Calculated properties

When a neutral S vacancy in Ga2S2Se (I41md) (40-atom cell, from the pure elements) is calculated with HSE06, the formation energy is 2.53 eV. When a neutral La vacancy in La2FeAlO6 (I4/m) (40-atom cell, from the pure elements) is calculated with PBEsol (remark: not the ground state; doubtful), the formation energy is 8.37 eV. We ran rVV10 on a neutral sulfur-on-tin antisite (SSn) in SnZrNb₂S₈ (P3m1) (48-atom supercell, referenced to the pure elements) and found that its formation energy is 2.33 eV. We ran GAM on a neutral Ni vacancy (site 1 of 3) in MnFe2CoNi8 (P4/mmm) (48-atom cell, from the pure elements) (remark: doubtful: it includes the strain energy of another functional's geometry) and found that its formation energy is 2.51 eV. When a neutral silicon-on-platinum antisite (SiPt) (site 2 of 3) in Ca₂ScPt₄Si₃ (C222) (30-atom supercell, referenced to the pure elements) is calculated with PET-OMat-S (machine-learned potential), the formation energy is 1.42 eV. We ran HSE06 on a neutral N-on-C antisite in Ti2Nb3CN4 (P-6m2) (40-atom cell, from the pure elements) (remark: doubtful: it includes the strain energy of another functional's geometry) and found that its formation energy is -2.38 eV. We ran vdW-DF2 on a neutral sulfur vacancy (VS) (site 2 of 3) in Pb₃Cd₂S₅ (C2/m) (30-atom supercell, referenced to the pure elements) (remark: doubtful: it includes the strain energy of another functional's geometry) and found that its formation energy is 2.24 eV. When a neutral oxygen vacancy (VO) (site 1 of 4) in MgCd₃Zn₂O₆ (R3) (24-atom supercell, referenced to the pure elements) is calculated with PBEsol+D3(BJ) (remark: doubtful: it includes the strain energy of another functional's geometry), the formation energy is 2.53 eV. We ran r2SCAN on a neutral germanium vacancy (VGe) (site 5 of 5) in ordered Sn₀.₂₅Ge₀.₆₂₅Si₀.₁₂₅ (Pm) (32-atom supercell, referenced to the pure elements) and found that its formation energy is 2.39 eV. We ran r2SCAN on a neutral gallium vacancy (VGa) (site 2 of 3) in Ga₃Al₅P₇As (R3m) (48-atom supercell, referenced to the pure elements) and found that its formation energy is 5.10 eV. We ran PBEsol on a neutral molybdenum vacancy (VMo) (next to 1 C and 2 N) in Ti₅Mo₃C₂N₂ (C2) (36-atom supercell, referenced to the pure elements) and found that its formation energy is 2.94 eV. We ran LDA on a neutral rubidium vacancy (VRb) in RbGeBr₂I (P2₁/m) (30-atom supercell, referenced to the pure elements) (remark: doubtful: it includes the strain energy of another functional's geometry) and found that its formation energy is 4.73 eV.